- SnNbS3Se (P3m1): rVV10 compression modulus 41 GPa
- Al3GaO4 (C2): r2SCANh calculated bandgap energy 3.14 eV
- Hf2S4Se4TaW (C2/m): vdW-DF (remark: doubtful: it includes the strain energy of another functional's geometry) heat of formation -1.08 eV atom⁻¹
- Al2LuSi2 (P-3m1), +1.6% (0001) biaxial strain: DFT-PBEsol mean density of states in a window of roughly ±0.2 eV centred on E_F 0.275 states/eV per atom, ΔE vs. the undeformed cell 4.492 meV atom⁻¹, average in-plane stress (tensile positive) 2.334 GPa
- LaLiRhSb (F-43m): optB88-vdW Poisson's ratio (Voigt–Reuss–Hill average) 0.309, aggregate compressional wave velocity V_P 4.289 km s⁻¹, polycrystalline transverse sound velocity 2.255 km s⁻¹, Debye temperature from elastic constants 274.0 K
- Li3AgBr2 (I4/mmm): DFT-PBEsol elastic stiffness coefficient c13 12.52 GPa, elastic stiffness coefficient c33 45.75 GPa, elastic stiffness coefficient c44 10.91 GPa, Poisson's ratio (Voigt–Reuss–Hill average) 0.264, aggregate compressional wave velocity V_P 3.371 km s⁻¹, polycrystalline transverse sound velocity 1.910 km s⁻¹
- β-O5V2 (P2_1/m), +2.4% [100] uniaxial strain: rVV10 lowest q = 0 optical phonon frequency ν_opt (minus sign if imaginary) 81.82 cm^-1
- Pt4Sn (I4/m): HSE12s cell volume per atom 15.9 Å³/atom